a-InGaZnO4 cooled at a rate of 270 × 10¹² K/s, Zn atom (bonded to 4 O; 3.85 Å from the defect) at an O vacancy holding one H (charge +1; as H on metal; the missing O was bonded to 2 In and 1 Ga; nearest metals Ga at 1.5 Å, In at 2.2 Å, In at 2.7 Å, Ga at 3.5 Å and Ga at 3.6 Å) / HSE06 on r2SCAN geometries (remark: such values missed their lab check; a learned potential made the glass; the sign means little, as η is near 1) / ⁶⁷Zn quadrupolar coupling constant C_Q 13.1 MHz
amorphous ternary oxide containing gallium and zinc in a mole ratio of 1 to 5, Zn atom (bonded to 4 O at 1.91 to 2.05 Å), defect-free, melt-quenched sample 1 / HSE06 on r2SCAN geometries (remark: such values missed their lab check; a learned potential made the glass; the sign means little, as η is near 1) / ⁶⁷Zn quadrupolar coupling constant C_Q 23.5 MHz
amorphous multicomponent oxide with In, Ga and Zn cations in a mole ratio of 5:1:6, Zn atom (bonded to 4 O; 3.01 Å from the defect) at an O vacancy holding one H (charge +1; as H on metal; the missing O was bonded to 2 In and 2 Zn; nearest metals Zn at 1.9 Å, In at 2.0 Å, In at 2.2 Å, Zn at 2.4 Å and Zn at 3.0 Å) / HSE06 on r2SCAN geometries (remark: such values missed their lab check; a learned potential made the glass) / ⁶⁷Zn quadrupolar coupling constant C_Q 15.1 MHz
amorphous multicomponent oxide with In, Ga and Zn cations in a mole ratio of 1:1:2, Zn atom (bonded to 6 O; to 5 O without the defect; 2.51 Å from the defect) at interstitial H (charge -1; as a hydroxyl; nearest metals Zn at 2.5 Å, Zn at 2.5 Å, Zn at 2.6 Å, Ga at 2.7 Å and In at 2.8 Å) / LAK on r2SCAN geometries (remark: such values missed their lab check; a learned potential made the glass; metals trap two of the electrons, and in HSE06 such forms are almost never as stable as charge +1; includes a lasting rearrangement of the glass) / ⁶⁷Zn quadrupolar coupling constant C_Q 19.9 MHz